Simulation summary

We ran r2SCAN+rVV10 on Mg4MnTe5 [I-4] and found that its density ρ is 3.98 g cm⁻³, its formation energy with respect to competing phases is 11 meV/atom and its atomisation energy per atom is 3.25 eV/atom. When K2PbO3 [P63/mcm] is calculated with r²SCAN, the density ρ is 5.70 g cm⁻³, the formation energy with respect to competing phases is -60 meV/atom and the atomisation energy per atom is 3.58 eV/atom. When Ti4SnO10 [P-1] is calculated with r²SCAN, the density ρ is 4.83 g cm⁻³, the formation energy with respect to competing phases is 30 meV/atom and the atomisation energy per atom is 6.36 eV/atom. We ran r²SCAN on Cu2Ga2SeS3 [C2] and found that its density ρ is 4.74 g cm⁻³, its formation energy with respect to competing phases is 5 meV/atom and its atomisation energy per atom is 3.77 eV/atom. When ErCrTeO6 [P-31c] is calculated with r2SCAN+U, the density ρ is 6.78 g cm⁻³ and the formation energy with respect to competing phases is -10 meV/atom. We ran r²SCAN on TbHoFe4 [F-43m] and found that its density ρ is 9.31 g cm⁻³ and its D(E_F) is 0.88 per eV per atom. When KSc(CO3)2 [R-3] is calculated with r²SCAN, the density ρ is 2.65 g cm⁻³, the formation energy with respect to competing phases is -97 meV/atom and the atomisation energy per atom is 5.96 eV/atom. When LaRuSi [P4/nmm] is calculated with r²SCAN, the density ρ is 6.86 g cm⁻³, the formation energy with respect to competing phases is -31 meV/atom and the D(E_F) is 0.73 per eV per atom. We ran r2SCAN+rVV10 on PtGeS [Pca21] and found that its density ρ is 9.79 g cm⁻³, its formation energy with respect to competing phases is -232 meV/atom and its atomisation energy per atom is 5.11 eV/atom. When Sc2GeN [P63/mmc] is calculated with r²SCAN, the density ρ is 4.78 g cm⁻³, the formation energy with respect to competing phases is 100 meV/atom, the atomisation energy per atom is 5.61 eV/atom and the D(E_F) is 0.27 per eV per atom. When GaSiO3 [P43212] is calculated with r²SCAN, the density ρ is 3.54 g cm⁻³, the formation energy with respect to competing phases is 157 meV/atom and the atomisation energy per atom is 5.57 eV/atom. We ran r²SCAN on Cr4Ga2CN [P-3m1] and found that its density ρ is 6.66 g cm⁻³, its formation energy with respect to competing phases is 23 meV/atom, its atomisation energy per atom is 4.28 eV/atom and its D(E_F) is 0.48 per eV per atom. We ran r²SCAN on Ca2Ni2In [C2/c] and found that its density ρ is 4.98 g cm⁻³, its formation energy with respect to competing phases is 33 meV/atom, its atomisation energy per atom is 3.45 eV/atom and its D(E_F) is 0.54 per eV per atom. When CaCu5 [P6/mmm] is calculated with r²SCAN, the density ρ is 6.73 g cm⁻³, the formation energy with respect to competing phases is -31 meV/atom, the atomisation energy per atom is 3.71 eV/atom and the D(E_F) is 0.38 per eV per atom. We ran r2SCAN+rVV10 on Ba12In3O4 [Im-3] and found that its density ρ is 5.19 g cm⁻³, its formation energy with respect to competing phases is 20 meV/atom, its atomisation energy per atom is 3.84 eV/atom and its D(E_F) is 0.55 per eV per atom. When LiBa2Ag3Bi4 [P-4m2] is calculated with GGA-PBEsol, the density ρ is 8.50 g cm⁻³, the formation energy with respect to competing phases is -11 meV/atom and the D(E_F) is 0.32 per eV per atom. Experiment gives CaMg2Sb2 (P-3m1) a density of 3.95 g/cm³ (Al2CaSi2 type, direct density measurement). We ran r²SCAN on CaMg2Sb2 [P-3m1] and found that its density ρ is 3.88 g cm⁻³, its formation energy with respect to competing phases is -98 meV/atom and its atomisation energy per atom is 3.01 eV/atom. When TmBi2O4Cl [P4/mmm] is calculated with optB86b-vdW, the density ρ is 8.69 g cm⁻³ and the formation energy with respect to competing phases is -59 meV/atom. When C15 HfFe2 is calculated with r²SCAN, the density ρ is 11.16 g cm⁻³, the formation energy with respect to competing phases is -111 meV/atom, the atomisation energy per atom is 5.52 eV/atom and the D(E_F) is 0.47 per eV per atom. We ran r2SCAN+U on Ba2Cu7(AsO4)6 [P-1] and found that its density ρ is 5.13 g cm⁻³ and its formation energy with respect to competing phases is -3 meV/atom. In experiments on MnMoO4 (C2/m), the density is 4.05 g/cm³ (monoclinic, 298 K). We ran r2SCAN+U+rVV10 on α-MnMoO4 [C2/m] and found that its density ρ is 4.19 g cm⁻³ and its formation energy with respect to competing phases is 48 meV/atom. When YBiSe2 [R-3m] is calculated with r2SCAN+rVV10, the density ρ is 6.15 g cm⁻³, the formation energy with respect to competing phases is 175 meV/atom, the atomisation energy per atom is 4.36 eV/atom and the D(E_F) is 0.18 per eV per atom. We ran r2SCAN+rVV10 on Ho3ONSe2 [C2/m] and found that its density ρ is 8.09 g cm⁻³ and its formation energy with respect to competing phases is 4 meV/atom. When AgGaSnS4 [I-4] is calculated with r2SCAN+rVV10, the density ρ is 4.34 g cm⁻³, the formation energy with respect to competing phases is 54 meV/atom and the atomisation energy per atom is 3.66 eV/atom.